First-principles data

formula	space group	system	theory	result
TiSi	Cmmm	(100) surface, 5.4 Å film	DFT-LDA	mean nearest-neighbour distance 2.614 angstrom; slab thickness between the outermost nuclei 3.658 angstrom; smallest interatomic separation 2.604 angstrom
RuRhAl2	-	(110) film, about 10 Å thick, with Ti for the outermost Al	GGA-PBEsol	mean nearest-neighbour distance 2.543 angstrom; z_max − z_min of the atomic positions 8.506 angstrom; first-neighbor distance from a substitutional site to the film's host atoms 2.532 angstrom
CrTiN2	P4/mmm	(110) surface, 4.2 Å film	GGA-PBEsol	mean nearest-neighbour distance 1.972 angstrom; slab thickness between the outermost nuclei 2.286 angstrom; smallest interatomic separation 1.954 angstrom
AuCuSn2	P-3m1	(11-20) facet, 6.5 Å film	GGA-PBE	mean nearest-neighbour distance 2.687 angstrom; slab thickness between the outermost nuclei 4.314 angstrom; smallest interatomic separation 2.638 angstrom
MgHgO2	P3m1	(11-20) facet, 8.4 Å film	GGA-PBEsol	mean nearest-neighbour distance 1.987 angstrom; slab thickness between the outermost nuclei 7.241 angstrom; smallest interatomic separation 1.881 angstrom
Cd2Zn2SeTe3	R3m	(11-20) facet, 8.9 Å film	GGA-PBE	mean nearest-neighbour distance 2.638 angstrom; slab thickness between the outermost nuclei 7.602 angstrom; smallest interatomic separation 2.617 angstrom
GeSiO4	P-421m	(001) facet, 11.1 Å film	DFT-LDA	mean nearest-neighbour distance 1.785 angstrom; slab thickness between the outermost nuclei 9.884 angstrom; smallest interatomic separation 1.738 angstrom
Ni2CuSn	Ama2	(100) facet, 6.4 Å film	GGA-PBEsol	mean nearest-neighbour distance 2.536 angstrom; slab thickness between the outermost nuclei 4.627 angstrom; smallest interatomic separation 2.486 angstrom
Pd3P2S8	P-3m1	sheet, 2 layers	PBE+D3(BJ)	mean nearest-neighbour distance 2.110 angstrom; z_max − z_min of the atomic positions 16.05 angstrom; mean interlayer spacing ⟨d⟩ 7.317 angstrom
Ti2NbN3	P-3m1	(10-10) facet, 5.2 Å film	GGA-PBEsol	mean nearest-neighbour distance 1.958 angstrom; slab thickness between the outermost nuclei 4.310 angstrom; smallest interatomic separation 1.917 angstrom
fcc titanium	-	(111) facet, 19.0 Å film	GGA-PBE	mean nearest-neighbour distance 2.843 angstrom; slab thickness between the outermost nuclei 16.40 angstrom; smallest interatomic separation 2.781 angstrom
cesium strontium bromide	Pnma	(001) facet, 8.1 Å film	GGA-PBEsol	mean nearest-neighbour distance 3.055 angstrom; slab thickness between the outermost nuclei 6.904 angstrom; smallest interatomic separation 2.890 angstrom